Calculated properties

HSE06 run on Ga5PN3Sb (No. 160) finished: theoretical band gap = 0.00 eV